bare Ru(0001) vs. a-HfO2 (6.7 OH/nm²), initial uptake of (cyclopentadienyl)tris(dimethylamido)hafnium with no inhibitor, precursor partial pressure 10 Pa / transition-state theory on r²SCAN+rVV10 (no better than guessing on published processes) (remark: this method missed its lab check on sticking probabilities; first steps on ideal surfaces, not a film's selectivity; one patch of a glass that a learned potential made; this approach missed its lab check on selectivity; uptake on Ru(0001) may be too high) / log10 of the uptake rate on Ru(0001) over that on HfO2 (150 °C) 0.0 / log10 of the uptake rate on Ru(0001) over that on HfO2 (250 °C) 0.0 / log10 of the uptake rate on Ru(0001) over that on HfO2 (350 °C) 0.0